DFT results

Crystal; Space group; Case; Theory; Result
orthorhombic RbKC₂O₂; Cmcm; +1.5% uniaxial strain along [010]; DFT (LDA); effective mass of electrons 0.64 m0
orthorhombic NbRu₄Al₃; Cmmm; -1.6% biaxial strain in the (100) plane; DFT-PBEsol; V/N 13.5 Å3/atom
rhombohedral CoPd₅; R32; -; rSCAN; net spin moment 0.66 μB per atom
rhombohedral TaNb₂W₄Ru; R-3m; -; GAM; V/N 16.4 Å3/atom